r²SCAN-D4/SMD//B3LYP-D4 with 12 explicit outer waters gives the aqueous equilibrium [Ba(H2PO4)(H2O)7]⁺ ⇌ [Ba(HPO4)(H2O)7] + H⁺ (ligand, in any protonation state: phosphate) (remark: the same calculation in ωB97M-V/SMD missed its lab check; the method's mean absolute error on like measurements is 2.6 log units) an acidity constant pK_a at 25 °C of 4.5. r²SCAN-D4/SMD//B3LYP-D4 with 12 explicit outer waters predicts that the reaction [Mn(C6H5O7)(H2O)4]⁻ + H2O ⇌ [Mn(C6H5O7)(OH)(H2O)4]²⁻ + H⁺ in aqueous solution (ligand, in any protonation state: citrate) (remark: the same calculation in ωB97M-V/SMD missed its lab check; the method's mean absolute error on like measurements is 2.6 log units) has an acidity constant pK_a at 25 °C of 12.7. ωB97M-V/C-PCM//B3LYP-D4 with no outer waters and a literature proton hydration energy gives the aqueous equilibrium [Cd(C6H5O2)(H2O)4]⁺ ⇌ [Cd(C6H4O2)(H2O)3] + H2O + H⁺ (ligand, in any protonation state: catecholate) (remark: the same calculation in ωB97M-V/SMD missed its lab check) an acidity constant pK_a at 25 °C of 8.7. r²SCAN-D4/SMD//B3LYP-D4 with no outer waters and a literature proton hydration energy gives the loss of H⁺ from [Bi(SO4)(H2O)6]⁺ to give [Bi(SO4)(OH)(H2O)5] in water (ligand, in any protonation state: sulfate) (remark: the same calculation in ωB97M-V/SMD missed its lab check; the method's mean absolute error on like measurements is 4.0 log units) an acidity constant pK_a at 25 °C of 1.8. PBE0-D3(BJ)/SMD//B3LYP-D4 with no outer waters and a literature proton hydration energy predicts that the acid dissociation [Sr(C6H5O2)(H2O)7]⁺(aq) ⇌ [Sr(C6H4O2)(H2O)6](aq) + H2O + H⁺(aq) (ligand, in any protonation state: catecholate) (remark: the same calculation in ωB97M-V/SMD missed its lab check; the method's mean absolute error on like measurements is 4.1 log units) has an acidity constant pK_a at 25 °C of 12.0. r²SCAN-D4/SMD//B3LYP-D4 with no outer waters and a literature proton hydration energy gives the loss of H⁺ and H2O from aqueous [CeF5(H2O)2]⁻ to give [CeF5(OH)]²⁻ (remark: the same calculation in ωB97M-V/SMD missed its lab check; the method's mean absolute error on like measurements is 4.0 log units) an acidity constant pK_a at 25 °C of 9.2. ωB97M-V/SMD//B3LYP-D4 with no outer waters and a literature proton hydration energy gives the aqueous equilibrium [Au(C2H3N3)(H2O)]⁺ ⇌ [Au(C2H3N3)(OH)] + H⁺ (ligand, in any protonation state: 1,2,4-triazole) (remark: this method missed its lab check; the method's mean absolute error on like measurements is 4.1 log units) an acidity constant pK_a at 25 °C of 3.5 and a Δ_rG⦵(25 °C) of 20.1 kJ mol⁻¹. ωB97M-V/SMD//B3LYP-D4 with 12 explicit outer waters gives the loss of H⁺ from [Mn(C2HO4)(H2O)4]⁺ to give [Mn(C2O4)(H2O)4] in water (ligand, in any protonation state: oxalate) (remark: this method missed its lab check; the method's mean absolute error on like measurements is 1.6 log units) an acidity constant pK_a at 25 °C of -1.2 and a Δ_rG⦵(25 °C) of -6.6 kJ mol⁻¹. r²SCAN-D4/SMD//B3LYP-D4 with no outer waters and a literature proton hydration energy predicts that the loss of H⁺ from [Au(C3H4N2)(H2O)]⁺ to give [Au(C3H4N2)(OH)] in water (ligand, in any protonation state: pyrazole) (remark: the same calculation in ωB97M-V/SMD missed its lab check; the method's mean absolute error on like measurements is 4.0 log units) has an acidity constant pK_a at 25 °C of 2.2. ωB97M-V/SMD//B3LYP-D4 with 12 explicit outer waters predicts that the aqueous equilibrium [Ta(C2H3O2)2(OH)3] + H2O ⇌ [TaO(C2H3O2)2(OH)2(H2O)]⁻ + H⁺ (ligand, in any protonation state: acetate) (remark: this method missed its lab check; the method's mean absolute error on like measurements is 1.6 log units) has an acidity constant pK_a at 25 °C of 2.0 and a Δ_rG⦵(25 °C) of 11.4 kJ mol⁻¹. ωB97M-V/SMD//B3LYP-D4 with 12 explicit outer waters plus a DLPNO-CCSD(T) correction found without them predicts that the aqueous equilibrium [RhCl(H2O)5]²⁺ ⇌ [RhCl(OH)(H2O)4]⁺ + H⁺ (remark: the same calculation in ωB97M-V/SMD missed its lab check; the method's mean absolute error on like measurements is 1.9 log units) has an acidity constant pK_a at 25 °C of 0.6. r²SCAN-D4/SMD//B3LYP-D4 with 12 explicit outer waters gives the loss of H⁺ from [Au(C2H9N2)(OH)]⁺ to give [Au(C2H8N2)(OH)] in water (ligand, in any protonation state: ethylenediamine) (remark: the same calculation in ωB97M-V/SMD missed its lab check; the method's mean absolute error on like measurements is 2.6 log units) an acidity constant pK_a at 25 °C of 8.1. ωB97M-V/C-PCM//B3LYP-D4 with no outer waters and a literature proton hydration energy predicts that the loss of H⁺ from [Mn(C2H4NO2)(H2O)4]⁺ to give [Mn(C2H4NO2)(OH)(H2O)3] in water (ligand, in any protonation state: glycinate) (remark: the same calculation in ωB97M-V/SMD missed its lab check) has an acidity constant pK_a at 25 °C of 11.3. r²SCAN-D4/SMD//B3LYP-D4 with no outer waters and a literature proton hydration energy gives the reaction [Hg(NH2OH)(H2O)5]²⁺ ⇌ [Hg(NH2OH)(OH)(H2O)2]⁺ + 2 H2O + H⁺ in aqueous solution (ligand, in any protonation state: hydroxylamine) (remark: the same calculation in ωB97M-V/SMD missed its lab check; the method's mean absolute error on like measurements is 4.0 log units) an acidity constant pK_a at 25 °C of -2.2. r²SCAN-D4/SMD//B3LYP-D4 with no outer waters and a literature proton hydration energy gives the acid dissociation [Au(HSO4)(H2O)] ⇌ [Au(SO4)(H2O)]⁻ + H⁺ in water (ligand, in any protonation state: sulfate) (remark: the same calculation in ωB97M-V/SMD missed its lab check; the method's mean absolute error on like measurements is 4.0 log units) an acidity constant pK_a at 25 °C of -2.3. LC-ωPBE-D3(BJ)/SMD//B3LYP-D4 with no outer waters and a literature proton hydration energy gives the aqueous equilibrium [Co(C3H4N2)2(H2O)4]²⁺ ⇌ [Co(C3H4N2)2(OH)(H2O)3]⁺ + H⁺ (ligand, in any protonation state: pyrazole) (remark: the same calculation in ωB97M-V/SMD missed its lab check; the method's mean absolute error on like measurements is 4.1 log units) an acidity constant pK_a at 25 °C of 11.9. DLPNO-CCSD(T)/CBS//B3LYP-D4 plus ωB97M-V/SMD solvation with no outer waters and a literature proton hydration energy predicts that the acid dissociation [Hf(C2H3O2)2(OH)2(H2O)2] ⇌ [Hf(C2H3O2)2(OH)3(H2O)]⁻ + H⁺ in water (ligand, in any protonation state: acetate) (remark: the same calculation in ωB97M-V/SMD missed its lab check; the method's mean absolute error on like measurements is 4.4 log units) has an acidity constant pK_a at 25 °C of 7.0. ωB97M-V/SMD//B3LYP-D4 with no outer waters and a literature proton hydration energy gives the acid ionization of [WO2(H3SiO4)2(H2O)2] to [WO2(H3SiO4)2(OH)]⁻ and H⁺ with loss of H2O in aqueous solution (ligand, in any protonation state: silicate) (remark: this method missed its lab check; the method's mean absolute error on like measurements is 4.1 log units) an acidity constant pK_a at 25 °C of 0.9 and a Δ_rG⦵(25 °C) of 5.1 kJ mol⁻¹. PBE0-D3(BJ)/SMD//B3LYP-D4 with no outer waters and a literature proton hydration energy predicts that the aqueous equilibrium [WO2(C2H3O2)(OH)(H2O)2] ⇌ [WO2(C2H3O2)(OH)2(H2O)]⁻ + H⁺ (ligand, in any protonation state: acetate) (remark: the same calculation in ωB97M-V/SMD missed its lab check; the method's mean absolute error on like measurements is 4.1 log units) has an acidity constant pK_a at 25 °C of 1.7. LC-ωPBE-D3(BJ)/SMD//B3LYP-D4 with no outer waters and a literature proton hydration energy predicts that the aqueous equilibrium [Cd(C6H5O7)(H2O)5]⁻ ⇌ [Cd(C6H5O7)(OH)(H2O)]²⁻ + 3 H2O + H⁺ (ligand, in any protonation state: citrate) (remark: the same calculation in ωB97M-V/SMD missed its lab check; the method's mean absolute error on like measurements is 4.1 log units) has an acidity constant pK_a at 25 °C of 9.2. PBE0-D3(BJ)/SMD//B3LYP-D4 with no outer waters and a literature proton hydration energy predicts that the acid dissociation [Cd(C2HO4)(H2O)5]⁺(aq) ⇌ [Cd(C2O4)(H2O)4](aq) + H2O + H⁺(aq) (ligand, in any protonation state: oxalate) (remark: the same calculation in ωB97M-V/SMD missed its lab check; the method's mean absolute error on like measurements is 4.1 log units) has an acidity constant pK_a at 25 °C of 1.9. ωB97M-V/SMD//B3LYP-D4 with 12 explicit outer waters predicts that the reaction [Ru(C3H4N2)2(H2O)4]³⁺ ⇌ [Ru(C3H4N2)2(OH)(H2O)3]²⁺ + H⁺ in aqueous solution (ligand, in any protonation state: pyrazole) (remark: this method missed its lab check; the method's mean absolute error on like measurements is 1.6 log units) has an acidity constant pK_a at 25 °C of 0.5 and a Δ_rG⦵(25 °C) of 3.1 kJ mol⁻¹. ωB97M-V/SMD//B3LYP-D4 with 12 explicit outer waters predicts that the acid ionization of [FeCl3(H2O)3] to [FeCl3(OH)(H2O)]⁻ and H⁺ with loss of H2O in aqueous solution (remark: this method missed its lab check; the method's mean absolute error on like measurements is 1.6 log units) has an acidity constant pK_a at 25 °C of 7.0 and a Δ_rG⦵(25 °C) of 40.0 kJ mol⁻¹. ωB97M-V/SMD//B3LYP-D4 with 12 explicit outer waters predicts that the acid dissociation [Pd(C2O4)(H2O)2] ⇌ [Pd(C2O4)(OH)(H2O)]⁻ + H⁺ in water (ligand, in any protonation state: oxalate) (remark: this method missed its lab check; the method's mean absolute error on like measurements is 1.6 log units) has an acidity constant pK_a at 25 °C of 7.9 and a Δ_rG⦵(25 °C) of 45.2 kJ mol⁻¹.